Formula & Space group & Case & Theory & Remark & Ea for diffusion, equilibrium cv, Ta-rich [eV] & Ea for diffusion, equilibrium cv, N-rich [eV] \\
\hline
Ta4N3 & I4/mmm, no. 139 & diffusion of the Al_Ta-V_Ta complex, an ordered alloy, rich limits set by the pure elements or spontaneous vacancies, ignoring other compounds & optB86b-vdW on r2SCAN geometries & the same calculation in r2SCAN missed its lab check; diffusion in real samples may be far faster & 4.41 & 3.62 \\